First-principles data

## Sc₂Au₄ZnGa(10-10) (No. 166), 5.3 Å film
DFT (r2SCAN) results
electron work function: 4.39 eV